DFT results

compound & case & functional & remark & result \\
\hline
amorphous oxide of Ga and Zn in the atomic ratio 1:1 & O atom (bonded to 2 Ga and 1 Zn at 1.84 to 2.03 Å), defect-free, quenched sample 4 & r2SCAN with semicore states & such values missed their lab check; a learned potential made the glass & ¹⁷O C_Q 3.71 MHz \\
amorphous oxide of In and Ga in the atomic ratio 2:1 & O atom (bonded to 3 In and 1 Ga at 1.86 to 2.38 Å), defect-free, quenched sample 8 & LAK on r2SCAN geometries & such values missed their lab check; a learned potential made the glass; the sign means little, as η is near 1 & ¹⁷O C_Q -2.12 MHz \\
amorphous InGaZnO$_4$ & O atom (bonded to 1 In and 2 Ga; 3.08 Å from the defect) at an O vacancy with one H 2.4 Å away (charge -1; as H on metal; the missing O was bonded to 3 In and 1 Ga; the metals nearest to the vacant site are Ga at 1.4 Å, In at 1.9 Å, In at 2.1 Å, In at 2.5 Å and Ga at 3.4 Å) & HSE06 on r2SCAN geometries & such values missed their lab check; a learned potential made the glass; it may ionize in a larger cell; metals trap two of the electrons, and in HSE06 such forms are almost never as stable as charge +1 & ¹⁷O C_Q 3.78 MHz \\
amorphous In-Ga oxide (In:Ga = 1:5) & O atom (bonded to 3 Ga; 3.08 Å from the defect) at an O vacancy with one H 2.2 Å away (charge -1; as H on metal; the missing O was bonded to 3 Ga; the metals nearest to the vacant site are Ga at 1.5 Å, Ga at 1.6 Å, Ga at 2.2 Å, In at 3.2 Å and Ga at 3.4 Å) & DFT (r2SCAN) & such values missed their lab check; a learned potential made the glass; metals trap two of the electrons, and in HSE06 such forms are almost never as stable as charge +1 & ¹⁷O C_Q 4.95 MHz; EFG tensor asymmetry 0.35 \\
amorphous Ga-Zn oxide (Ga:Zn = 2:1) & O atom (bonded to 2 Ga and 1 Zn; 3.11 Å from the defect) at an O vacancy (charge 0; the missing O was bonded to 3 Ga; nearest metals Ga at 1.4 Å, Ga at 2.2 Å, Ga at 2.8 Å, Zn at 3.3 Å and Ga at 3.3 Å) & HSE06 on r2SCAN geometries & such values missed their lab check; a learned potential made the glass & ¹⁷O C_Q 4.65 MHz \\
amorphous In-Ga oxide (In:Ga = 1:1) & O atom (bonded to 2 In and 1 Ga; 2.39 Å from the defect) at an O vacancy holding one H (charge -1; as H on metal; the missing O was bonded to 3 In and 1 Ga; nearest metals Ga at 1.5 Å, In at 2.4 Å, In at 2.4 Å, In at 2.5 Å and Ga at 3.6 Å) & LAK on r2SCAN geometries & such values missed their lab check; a learned potential made the glass; it may ionize in a larger cell; metals trap two of the electrons, and in HSE06 such forms are almost never as stable as charge +1 & ¹⁷O C_Q 5.08 MHz \\
amorphous oxide of In and Ga in the atomic ratio 3:1 & O atom (bonded to 4 In; 3.15 Å from the defect) at an O vacancy holding two H (charge +2; as one H on metal and a hydroxyl; the missing O was bonded to 3 In and 1 Ga; nearest metals In at 2.1 Å, Ga at 2.2 Å, In at 2.2 Å, In at 2.5 Å and In at 3.4 Å) & DFT (r2SCAN) & such values missed their lab check; a learned potential made the glass; the sign means little, as η is near 1 & ¹⁷O C_Q 2.49 MHz; EFG tensor asymmetry 0.93 \\
a-InGaZnO (In:Ga:Zn = 1:4:1) & O atom (bonded to 1 In and 2 Ga; 3.38 Å from the defect) at interstitial H (charge -1; as a hydroxyl; nearest metals Ga at 2.4 Å, Ga at 2.4 Å, Ga at 2.5 Å, In at 2.6 Å and Ga at 2.8 Å) & HSE06 on r2SCAN geometries & such values missed their lab check; a learned potential made the glass; metals trap two of the electrons, and in HSE06 such forms are almost never as stable as charge +1; includes a lasting rearrangement of the glass & ¹⁷O C_Q 5.73 MHz \\
amorphous In-Ga-Zn oxide (In:Ga:Zn = 1:1:4) & O atom (bonded to 4 Zn; 3.51 Å from the defect) at an O vacancy holding one H (charge -1; as H on metal; the missing O was bonded to 1 In and 2 Zn; nearest metals Zn at 1.6 Å, Zn at 1.8 Å, In at 1.8 Å, In at 2.8 Å and Zn at 2.8 Å) & DFT (r2SCAN) & such values missed their lab check; a learned potential made the glass; metals trap two of the electrons, and in HSE06 such forms are almost never as stable as charge +1 & ¹⁷O C_Q 0.93 MHz; EFG tensor asymmetry 0.64 \\
amorphous oxide of In and Zn in the atomic ratio 5:1 & O atom (bonded to 4 In at 2.10 to 2.22 Å), defect-free, quenched sample 4 & LAK on r2SCAN geometries & such values missed their lab check; a learned potential made the glass; the sign means little, as η is near 1 & ¹⁷O C_Q 1.58 MHz \\
amorphous oxide of Ga and Zn in the atomic ratio 5:1 & O atom (bonded to 3 Ga; 2.58 Å from the defect) at interstitial H (charge +1; as a hydroxyl; nearest metals Ga at 2.3 Å, Ga at 2.4 Å, Ga at 2.7 Å, Ga at 2.9 Å and Ga at 3.1 Å) & DFT (r2SCAN) & such values missed their lab check; a learned potential made the glass; the sign means little, as η is near 1 & ¹⁷O C_Q 4.48 MHz; EFG tensor asymmetry 0.99 \\
amorphous In-Ga-Zn oxide (In:Ga:Zn = 2:1:3) & O atom (bonded to 1 In, 2 Ga and 1 Zn at 1.93 to 2.18 Å), defect-free, quenched sample 4 & LAK on r2SCAN geometries & such values missed their lab check; a learned potential made the glass & ¹⁷O C_Q -2.11 MHz \\
a-InGaZnO (In:Ga:Zn = 5:1:6) & O atom (bonded to 2 In and 1 Ga; 3.86 Å from the defect) at an O vacancy (charge 0; the missing O was bonded to 2 In and 2 Zn; nearest metals In at 1.7 Å, Zn at 1.7 Å, In at 2.4 Å, Zn at 2.7 Å and Zn at 3.1 Å) & DFT (r2SCAN) & such values missed their lab check; a learned potential made the glass & ¹⁷O C_Q 4.07 MHz; EFG tensor asymmetry 0.70 \\
amorphous oxide of In and Zn in the atomic ratio 1:2 & O atom (bonded to 2 In and 1 Zn; 3.03 Å from the defect) at interstitial H (charge -1; as a hydroxyl; nearest metals Zn at 2.4 Å, In at 2.5 Å, Zn at 2.6 Å, In at 2.7 Å and Zn at 2.7 Å) & LAK on r2SCAN geometries & such values missed their lab check; a learned potential made the glass; it may ionize in a larger cell; metals trap two of the electrons, and in HSE06 such forms are almost never as stable as charge +1 & ¹⁷O C_Q 2.53 MHz \\
a-InGaZnO (In:Ga:Zn = 5:1:3) & O atom (bonded to 3 In; to 4 In without the defect; 3.39 Å from the defect) at interstitial H (charge +1; as a hydroxyl; nearest metals Ga at 2.3 Å, In at 2.5 Å, Ga at 2.8 Å, In at 2.9 Å and Zn at 3.0 Å) & DFT (r2SCAN) & such values missed their lab check; a learned potential made the glass; includes a lasting rearrangement of the glass & ¹⁷O C_Q 4.41 MHz; EFG tensor asymmetry 0.48 \\
a-InGaZnO (In:Ga:Zn = 1:1:2) & O atom (bonded to 1 In and 3 Zn; 3.11 Å from the defect) at an O vacancy holding two H (charge +2; as one H on metal and a hydroxyl; the missing O was bonded to 1 In, 1 Ga and 2 Zn; nearest metals Zn at 2.0 Å, Zn at 2.0 Å, In at 2.2 Å, Ga at 2.4 Å and Zn at 3.4 Å) & LAK on r2SCAN geometries & such values missed their lab check; a learned potential made the glass & ¹⁷O C_Q 3.98 MHz \\
a-InGaZnO (In:Ga:Zn = 1:2:1) & O atom (bonded to 2 In and 2 Zn; 3.08 Å from the defect) at an O vacancy (charge +2; the missing O was bonded to 1 In, 1 Ga and 1 Zn; nearest metals Ga at 1.9 Å, Zn at 2.1 Å, In at 3.0 Å, In at 3.1 Å and In at 3.4 Å) & HSE06 on r2SCAN geometries & such values missed their lab check; a learned potential made the glass; the structure isn't a minimum in HSE06; includes a lasting rearrangement of the glass; the sign means little, as η is near 1 & ¹⁷O C_Q 1.64 MHz \\
amorphous oxide of In and Zn in the atomic ratio 2:1 & O atom (bonded to 3 In and 1 Zn at 2.06 to 2.37 Å), defect-free, quenched sample 6 & r2SCAN with semicore states & such values missed their lab check; a learned potential made the glass & ¹⁷O C_Q 2.46 MHz \\
a-InGaZnO (In:Ga:Zn = 4:1:1) & O atom (bonded to 4 In; 3.88 Å from the defect) at interstitial H (charge -1; as H on metal; nearest metals In at 1.9 Å, In at 2.0 Å, In at 2.7 Å, In at 2.9 Å and In at 3.5 Å) & LAK on r2SCAN geometries & such values missed their lab check; a learned potential made the glass; usually not the lowest form at this charge; the sign means little, as η is near 1 & ¹⁷O C_Q 1.35 MHz \\
amorphous In-Ga oxide (In:Ga = 1:2) & O atom (bonded to 2 In and 1 Ga; 3.94 Å from the defect) at interstitial H (charge -1; as a hydroxyl; nearest metals Ga at 2.4 Å, Ga at 2.6 Å, In at 2.7 Å, Ga at 2.9 Å and In at 2.9 Å) & DFT (r2SCAN) & such values missed their lab check; a learned potential made the glass; metals trap two of the electrons, and in HSE06 such forms are almost never as stable as charge +1; includes a lasting rearrangement of the glass & ¹⁷O C_Q 5.23 MHz; EFG tensor asymmetry 0.30 \\
amorphous oxide of Ga and Zn in the atomic ratio 1:2 & O atom (bonded to 1 Ga and 2 Zn; 3.20 Å from the defect) at interstitial H (charge -1; as H on metal; nearest metals Zn at 1.6 Å, Zn at 2.0 Å, Zn at 2.4 Å, Ga at 2.5 Å and Ga at 2.9 Å) & DFT (r2SCAN) & such values missed their lab check; a learned potential made the glass; usually not the lowest form at this charge; includes a lasting rearrangement of the glass & ¹⁷O C_Q -4.11 MHz; EFG tensor asymmetry 0.72 \\
amorphous In-Ga-Zn oxide (In:Ga:Zn = 2:3:1) & O atom (bonded to 2 Ga and 1 Zn at 1.83 to 1.96 Å), defect-free, quenched sample 3 & LAK on r2SCAN geometries & such values missed their lab check; a learned potential made the glass & ¹⁷O C_Q 4.73 MHz \\
amorphous In-Ga-Zn oxide (In:Ga:Zn = 1:3:6) & O atom (bonded to 2 Ga and 1 Zn; 3.81 Å from the defect) at an O vacancy with one H 4.0 Å away (charge -1; as H on metal; the missing O was bonded to 2 Ga and 2 Zn; the metals nearest to the vacant site are Ga at 1.3 Å, Zn at 1.8 Å, Zn at 2.0 Å, Zn at 3.1 Å and Ga at 3.6 Å) & LAK on r2SCAN geometries & such values missed their lab check; a learned potential made the glass; metals trap two of the electrons, and in HSE06 such forms are almost never as stable as charge +1; includes a lasting rearrangement of the glass & ¹⁷O C_Q 4.07 MHz \\
amorphous Ga-Zn oxide (Ga:Zn = 1:5) & O atom (bonded to 1 Ga and 3 Zn; 3.47 Å from the defect) at interstitial H (charge +1; as a hydroxyl; nearest metals Zn at 2.4 Å, Zn at 2.4 Å, Zn at 2.5 Å, Zn at 2.6 Å and Zn at 2.8 Å) & DFT (r2SCAN) & such values missed their lab check; a learned potential made the glass; includes a lasting rearrangement of the glass & ¹⁷O C_Q 2.84 MHz; EFG tensor asymmetry 0.21 \\
amorphous In-Ga-Zn oxide (In:Ga:Zn = 3:2:1) & O atom (bonded to 2 In and 2 Zn; 3.81 Å from the defect) at an O vacancy holding one H (charge +1; as H on metal; the missing O was bonded to 2 In, 1 Ga and 1 Zn; nearest metals In at 2.0 Å, In at 2.1 Å, Ga at 2.7 Å, Zn at 2.9 Å and Zn at 3.0 Å) & DFT (r2SCAN) & such values missed their lab check; a learned potential made the glass & ¹⁷O C_Q 2.27 MHz; EFG tensor asymmetry 0.09 \\
amorphous oxide of In and Zn in the atomic ratio 1:5 & O atom (bonded to 2 In and 3 Zn; 2.96 Å from the defect) at an O vacancy (charge 0; the missing O was bonded to 4 Zn; nearest metals Zn at 1.7 Å, Zn at 1.7 Å, Zn at 1.8 Å, Zn at 2.4 Å and Zn at 3.2 Å) & LAK on r2SCAN geometries & such values missed their lab check; a learned potential made the glass & ¹⁷O C_Q 1.60 MHz \\
amorphous In-Zn oxide (In:Zn = 1:1) & O atom (bonded to 4 In; 2.89 Å from the defect) at an O vacancy (charge 0; the missing O was bonded to 4 In; nearest metals In at 1.4 Å, In at 2.0 Å, In at 2.4 Å, In at 2.5 Å and Zn at 3.3 Å) & DFT (r2SCAN) & such values missed their lab check; a learned potential made the glass & ¹⁷O C_Q 3.04 MHz; EFG tensor asymmetry 0.80 \\
amorphous Ga$_2$O$_3$ & O atom (bonded to 3 Ga; 3.71 Å from the defect) at interstitial H (charge -1; as a hydroxyl; nearest metals Ga at 2.4 Å, Ga at 2.4 Å, Ga at 2.6 Å, Ga at 2.6 Å and Ga at 2.6 Å) & LAK on r2SCAN geometries & such values missed their lab check; a learned potential made the glass; metals trap two of the electrons; includes a lasting rearrangement of the glass & ¹⁷O C_Q 5.03 MHz \\
a-InGaZnO (In:Ga:Zn = 2:1:1) & O atom (bonded to 1 In, 1 Ga and 1 Zn; 3.95 Å from the defect) at an O vacancy holding one H (charge -1; as H on metal; the missing O was bonded to 1 Ga and 2 Zn; nearest metals Zn at 1.6 Å, Ga at 1.6 Å, Zn at 2.6 Å, Zn at 2.7 Å and Zn at 3.4 Å) & DFT (r2SCAN) & such values missed their lab check; a learned potential made the glass; it may ionize in a larger cell; metals trap two of the electrons, and in HSE06 such forms are almost never as stable as charge +1 & ¹⁷O C_Q 5.11 MHz; EFG tensor asymmetry 0.25 \\
a-InGaZnO (In:Ga:Zn = 10:1:1) & O atom (bonded to 3 In at 2.06 to 2.12 Å) (the higher in coupling of 2 such), defect-free, quenched sample 6 & r2SCAN with semicore states & such values missed their lab check; a learned potential made the glass & ¹⁷O C_Q 4.80 MHz \\
amorphous In$_2$O$_3$ & O atom (bonded to 3 In; 3.21 Å from the defect) at an O vacancy with one H 3.3 Å away (charge -1; as H on metal; the missing O was bonded to 3 In; the metals nearest to the vacant site are In at 1.4 Å, In at 1.9 Å, In at 2.3 Å, In at 3.1 Å and In at 3.8 Å) & LAK on r2SCAN geometries & such values missed their lab check; a learned potential made the glass; metals trap two of the electrons, and in HSE06 such forms are almost never as stable as charge +1 & ¹⁷O C_Q 4.23 MHz \\